Computed values

When CuSrBaO2Se (space group #139) is calculated with HSE06 hybrid DFT, the energy of formation is -1.83 eV/atom.